First-principles data

## RuULiO6 (space group P-31c)
r²SCAN results
electrons per atom (filled shells, U 6d): 1.6
band centre from the valence band top (filled shells, U 6d): -3.90 eV
electrons per atom (filled shells, U 5f): 2.4
band centre from the valence band top (filled shells, U 5f): -2.40 eV
electrons per atom (filled shells, Ru 4d): 5.5
band centre from the valence band top (filled shells, Ru 4d): -4.20 eV

## AgKTeF6 (space group P3)
r²SCAN results
nearest neighbours (Te–F): 1.95 Å
nearest neighbours (Ag–F): 2.31 Å
nearest neighbours (K–F): 2.67 Å

## AlZrRu2 (space group P4/mmm)
r²SCAN results
absorption of a small sphere in water (400 to 700 nm): 8.6 μm²/μm³
absorption of a small sphere in water (700 to 1350 nm): 9.0 μm²/μm³

## Er2HoTl3Te6 (space group C2/m)
r2SCAN+rVV10 results
electron density of states mass: 2.9 m_e
effective density of conduction states at 300 K: 1.2e+20 per cm³
distance to the next conduction band: 0.08 eV
hole mass: 0.22 m_e
hole density of states mass: 0.22 m_e
effective density of valence states at 300 K: 2.6e+18 per cm³

## Zr3Y (space group Pmmn)
r²SCAN results
colour CIELAB (L*): 82
colour CIELAB (a*): 1
colour CIELAB (b*): 0.00
colour CIELAB (C*): 1

## La6FeBr10 (space group P41)
HSE results
calculated band gap: 1.24 eV

## LiPaBr5 (space group C2/c)
r2SCAN+rVV10 shifted to the HSE06 gap results
refractive index at 589 nm (at 53° from a): 1.76
refractive index at 589 nm (along b): 1.80
refractive index at 589 nm (at 25° from c): 1.80

## Zn2OsSc3 (space group Cmmm)
r²SCAN results
states at the Fermi level per eV per atom of its element (Sc 3d): 0.47
states at the Fermi level per eV per atom of its element (Os 5d): 0.17
states at the Fermi level per eV per atom of its element (Zn 3d): 0.011

## Zr6C5 (space group C2/m)
r²SCAN results
elastic constant (C11): 379 GPa
elastic constant (C12): 88.6 GPa
elastic constant (C13): 96.7 GPa
elastic constant (C22): 390 GPa
elastic constant (C23): 96.3 GPa
elastic constant (C33): 393 GPa

## Pa2Li3NaSe6 (space group C2/m)
r²SCAN results
nearest neighbours (Li–Se): 2.68 Å
nearest neighbours (Pa–Se): 2.71 Å
nearest neighbours (Na–Se): 2.97 Å

## AlZn3Zr2 (space group P6_3/mmc)
r²SCAN results
plasma frequency: 1.88 eV
rms Fermi velocity: 2.64 ×10⁵ m/s
resistivity times mean free path: 39.0 ×10⁻¹⁶ Ω m²
lowest plasma frequency: 1.74 eV
highest plasma frequency: 2.13 eV
resistivity times mean free path along best axis: 30.1 ×10⁻¹⁶ Ω m²

## Cr4NiCuSe8 (space group F-43m)
r²SCAN results
density: 5.74 g/cm³

## SrLaON (space group Pbcm)
r2SCAN shifted to the HSE06 gap results
refractive index at 589 nm (along a): 2.24
refractive index at 589 nm (along b): 2.38
refractive index at 589 nm (along c): 2.37

## C2H6N6 (space group P2_1/c)
r2SCAN+rVV10 results
hole mass (normal to the ab plane): 5.0 m_e
hole mass (along b): 14 m_e
hole mass (along a): 42 m_e

## RuOF2 (space group Pca2_1)
r2SCAN+rVV10 results
mean electron mass: 4.00 m_e

## Rb3CsSe2 (space group Pmc2_1)
r2SCAN+rVV10 results
mean electron mass: 0.29 m_e